Calculated properties

Compound & Symmetry & Case & Theory & Remark & Result \\
\hline
Y3Pd2In3 & P-62m & -1.6% biaxial strain in the (0001) plane & rMS-RPBEl & - & electronic DOS in a window of about ±0.2 eV centered on the Fermi energy 0.663 states/eV per atom; average in-plane normal stress (+ tensile, − compressive) -1.411 GPa \\
TiWCo6 & Fm-3m & - & GGA-PBEsol & - & VRH Poisson's ratio 0.261; aggregate compressional wave velocity VP 6.653 km s⁻¹; polycrystalline shear wave velocity 3.785 km s⁻¹; ΘD (elastic) 562.7 K \\
W2Ru5 & R-3m & -1.2% biaxial strain in the (0001) plane & PET-OMat-S (machine-learned potential) & - & cell volume per atom 14.3 Å³ per atom \\
In5NP2As2 & R3m & - & PET-OMAD-S (machine-learned potential) & - & cell volume per atom 24.4 Å³ per atom \\
RuPtCu2Al2 & Fmm2 & - & HSE06 & - & E_form -0.14 eV/atom \\
MnNi2As & P4/mmm & - & GGA-PBEsol & - & a 3.571 Å; cell parameter along the c axis 3.637 Å; ρ 8.852 g cm⁻³; average nearest-neighbor distance ⟨dNN⟩ 2.525 Å; shortest bond length from Ni to its first coordination sphere 2.525 Å; longest Ni–X distance (X = first-shell neighbor) 2.549 Å \\
MgMnRh2 & R-3m & - & GGA-PBEsol & - & cell volume per atom 13.8 Å³ per atom \\
CsRbSb2O5 & P1 & - & MS-PBEl & doubtful: it includes the strain energy of another functional's geometry & E_form -1.47 eV/atom \\
Sn3As4 & P-43m & - & GGA-PBEsol & - & cell volume per atom 27.1 Å³ per atom \\
Lu2S2Te & P-3m1 & - & GGA-PBEsol & - & elastic modulus C33 104.3 GPa; elastic modulus C44 42.72 GPa; VRH Poisson's ratio 0.339; aggregate compressional wave velocity VP 3.746 km s⁻¹; polycrystalline shear wave velocity 1.849 km s⁻¹; ΘD (elastic) 213.1 K \\
SrGeV2O8 & P-3 & - & GGA-PBEsol & doubtful & directional harmonic mean hole mass ⟨1/mh*⟩⁻¹ 2.373 m₀ \\
Li2TaBiO6 & R3 & +1.5% shear strain between [0001] and [11-20] & GGA-PBEsol & - & calculated E_gap 1.58 eV \\
Ru3Ni5 & Cmmm & - & TM & - & calculated E_gap 0.00 eV \\
CaLaY2Te4 & Imma & Imma order with 62% unlike pairs & SCAN & doubtful: it includes the strain energy of another functional's geometry & energy relative to the P2/m ordering 19.35 meV per atom \\
C4H3N3 & Pc & +1.5% uniaxial strain along [001] & rVV10 & - & strain energy Es 0.418 meV per atom; σ (uniaxial, tension positive) 0.833 GPa \\
Ag7Cu & Cmmm & - & EAM (force field) & - & B0 111 GPa \\